{"compound": "Na2HgF4", "space_group": "#12", "system": "(001) surface plane, film thickness 5.1 Å", "method": "DFT-r2SCAN", "ionization energy [eV]": 6.9}
{"compound": "Mo2Ru5Cu", "space_group": "#38", "method": "PET-OMAD-S (machine-learned potential)", "average volume per atom [Å3/atom]": 14}
{"compound": "Au3Sb2", "space_group": "#72", "system": "substitutional Sn impurity at the Sb site, 1 out of 12", "method": "DFT-PBEsol", "near-Fermi-level density of states (DOS, window half-width ≈ 0.4 eV) [states/eV per atom]": 0.402}
{"compound": "HfNi2As2", "space_group": "#164", "system": "(11-20) surface plane, film thickness 7.9 Å", "method": "DFT-r2SCAN", "near-Fermi-level density of states (DOS, window half-width ≈ 0.2 eV) [states/eV per atom]": 0.586}
{"compound": "Mn2Fe3Al4", "space_group": "P-3m1", "system": "(10-10) surface, 10.6 Å film", "method": "DFT-PBEsol", "near-Fermi-level density of states (DOS, window half-width ≈ 0.2 eV) [states/eV per atom]": 0.865, "spin polarization near the Fermi level [%]": -23.10, "largest single-site spin moment (m_max) [Bohr magnetons]": 3.318}
{"compound": "HfTiSnS6", "system": "neutral Ti vacancy in a sheet, 36-atom cell", "method": "DFT-HSE06", "ionization energy [eV]": 6.9}
{"compound": "GaAl5As4Sb2", "space_group": "#3", "system": "neutral As vacancy (site 1 of 3), supercell size: 24 atoms", "method": "DFT-HSE06", "calculated largest gap near E_F [eV]": 0.260, "calculated energy gap between occupied and unoccupied states [eV]": 0.000}
{"compound": "GeSe", "system": "Al substituting for Ge in a sheet, 6.25% Al", "method": "DFT-HSE06", "remark": "doubtful", "ionization energy [eV]": 5.1}
{"compound": "hexagonal pentatitanium trisilicide", "system": "substitutional In impurity at the Ti site (15-fold site), 1 out of 20", "method": "TM", "remark": "doubtful: it includes the strain energy of another functional's geometry", "substitution energy [eV]": 1.8}
{"compound": "bismuth thiobromide", "space_group": "#11", "system": "neutral Bi vacancy, supercell size: 24 atoms", "method": "HSE06+D3(BJ)", "calculated energy gap between occupied and unoccupied states [eV]": 0.887, "total magnetic moment per cell [Bohr magnetons]": 1, "largest single-site spin moment (m_max) [Bohr magnetons]": 0.286}
{"compound": "Mg3ZrPt2", "space_group": "#26", "system": "(110) surface plane, film thickness 11.2 Å", "method": "DFT-HSE06", "near-Fermi-level density of states (DOS, window half-width ≈ 0.2 eV) [states/eV per atom]": 0.459}
{"compound": "BaSrH2Br4", "space_group": "#6", "method": "PET-OMAD-S+D3(BJ) (machine-learned potential)", "E_form [eV/atom]": -1.9}
{"compound": "KHBr2", "space_group": "P63/mmc", "system": "(11-20) surface, 10.2 Å film", "method": "DFT-HSE06", "film thickness measured between the outermost atomic centers [Å]": 7.936, "minimum nearest-neighbour distance [Å]": 1.692}
{"compound": "Y2AgSn", "space_group": "#123", "system": "neutral Y vacancy, supercell size: 32 atoms, reference: pure elements", "method": "DFT-HSE06", "remark": "doubtful: it includes the strain energy of another functional's geometry", "energy of formation [eV]": 1.6}
{"compound": "Hf4FePt", "space_group": "#124", "system": "(101) surface plane, film thickness 6.3 Å", "method": "DFT-PBEsol", "work function [eV]": 3.9}
{"compound": "Zr4AuGa", "space_group": "#124", "system": "neutral interstitial Ga, supercell size: 24 atoms, reference: pure elements", "method": "OFR2", "remark": "doubtful: it includes the strain energy of another functional's geometry", "energy of formation [eV]": 1.1}
{"compound": "Na3Ba3PBi2", "space_group": "#157", "system": "neutral interstitial P, supercell size: 27 atoms", "method": "SOGGA11", "remark": "doubtful", "total magnetic moment per cell [Bohr magnetons]": 0.003, "largest single-site spin moment (m_max) [Bohr magnetons]": 0.000}
{"compound": "Ga3Al2P4Sb", "space_group": "#160", "system": "(11-20) surface plane, film thickness 3.9 Å", "method": "DFT-HSE06", "calculated minimum direct energy gap [eV]": 2.639}
{"compound": "Zn5SeTe4", "space_group": "#119", "system": "(100) surface plane, film thickness 6.4 Å", "method": "DFT (LDA)", "ionization energy [eV]": 5.4}
{"compound": "Ga6N5Sb", "space_group": "#6", "system": "neutral O interstitial defect, supercell size: 24 atoms, reference: pure elements", "method": "rMS-RPBEl", "remark": "doubtful: it includes the strain energy of another functional's geometry", "energy of formation [eV]": -0.5}
{"compound": "Pt2Cu", "space_group": "#194", "system": "(0001) surface plane, film thickness 13.2 Å", "method": "r²SCAN+D3(BJ)-ATM", "E_surf [J/m^2]": 1.3}
{"compound": "TaMnCo2", "space_group": "#225", "system": "neutral Mn vacancy, supercell size: 32 atoms, reference: pure elements", "method": "PET-OMat-S (machine-learned potential)", "energy of formation [eV]": 2.3}
{"compound": "Y4Au3Al", "space_group": "Pmm2", "system": "Zn substituting for Au (site 1 of 3), 1 in 12", "method": "DFT-r2SCAN", "near-Fermi-level density of states (DOS, window half-width ≈ 0.4 eV) [states/eV per atom]": 0.783}
{"compound": "LaPd2O4", "space_group": "I41/a", "system": "neutral La vacancy, 28-atom cell, from the pure elements", "method": "TM", "remark": "doubtful: it includes the strain energy of another functional's geometry", "energy of formation [eV]": 12.0}